## clean (100) surface of germanium with p(2×2) ordering of buckled dimers, surface Ge atom (bonded to 3 Ge, and to Si of the adsorbate; 0.3 Å below the adsorbate-free surface's top heavy atom; one of 3 alike) beside the adsorbed product of the step SiCl3* → SiCl2* + Cl* (earlier: Si2Cl6 dissociates at its bond to SiCl3; SiCl3 = trichlorosilyl), 0.78 nm⁻² coverage
r2SCAN+rVV10 results
remark: the product may have lower forms
shortest Ge–Ge bond: 2.47 angstrom
maximum bond distance r_max(Ge–Ge): 2.58 angstrom
r(Ge_surf–Si_ads): 2.49 angstrom